Simulation summary

When hexagonal-diamond Ge (#194) (at 1.5 GPa) is calculated with Tersoff (force field), the ΔH relative to the diamond-cubic phase is 0.000 meV per atom.